Q: What does r2SCAN+rVV10 give for the etch step (*Ge)2GeBr2 + HBr(g) → (*Ge)GeBr3 + *GeH (HBr breaking the Ge-Ge back bond; once the site has reacted with 1 Br2) on Ge(100)-2×1 with the dangling bond of every dimer atom saturated by one Br (supercell cross-section 1.28 nm²) (remark: includes the strain of a crowded layer; one ligand starts as a bridge to another atom)?
A: The zero-point energy correction to the adsorption energy prior to reaction is 0.02 eV.

Task: estimate the r2SCAN+rVV10 result for the etch step F2(g) → 2 F (together on a further Si), with the surface's Ge-Si and Si-F parted (the first reaction of F2 near the Ge-Si back bond of (*Si)GeF3; once the site has reacted with 2 F2) on Si0.5Ge0.5(100)-(2×1) with one F per dimer atom (site with one Si atom initially bonded to three Si (2.35, 2.37, 2.37 Å) and one Ge (2.38 Å), 1.22 nm² surface cell) (remark: one random arrangement of the alloy).
Answer: ZPE correction to the adsorption energy before reaction 0.02 eV and change in zero-point energy from the separated reactants to the product 0.08 eV

Task: estimate the r2SCAN+rVV10 result for the etch step (*O)2SiF2 + NH3(g) → (*O)SiF2(NH2) + *OH (NH3 breaking the Si-O back bond; once the site has reacted with 1 HF) on SiO2 (amorphous, OH surface density 4.1/nm²) (at the Si atom initially bonded to two F (1.57, 1.58 Å) and two O (1.59, 1.61 Å), 1.59 Å bond cleaved, 1.45 nm² surface cell) (remark: one patch of a glass that a learned potential made; one site of one small amorphous model; the surface is metastable, as it has a lower form).
Answer: zero-point energy correction to the adsorption energy prior to reaction 0.1 eV

Q: What does r2SCAN+rVV10 give for the reaction AsH3(g) → AsH2* + H* (dissociative adsorption) at two top atoms that surface each other across a trough (bare Si and bare Si) on otherwise H-terminated Si(110) (periodic surface cell, 1.25 nm²)?
A: The ZPE correction to the adsorption energy of the unreacted adsorbed state is 0.02 eV and the zero-point correction to ΔE_rxn, from the separated reactants to the product is 0.07 eV.

Q: What does r2SCAN+rVV10 give for the reaction N-H* + B2H6 → N-B2H5* + H2 (first ligand exchange) on β-Si3N4(0001) terminated with 6.0 NH2 and 6.0 NH groups per nm² (periodic surface cell, 1.50 nm²)?
A: The ZPE correction to the adsorption energy of the unreacted adsorbed state is 0.05 eV.

Task: estimate the r2SCAN+rVV10 result for the reaction N2(g) → N2* (addition to dangling bonds; one N atom bonds to each site) at two top atoms that surface each other across a trough (bare Si and bare C) on otherwise H-covered 4H-SiC(11-20) (1.07 nm² cell) (remark: one of the step's bonds has already formed).
Answer: ZPE correction to the adsorption energy of the unreacted adsorbed state 0.09 eV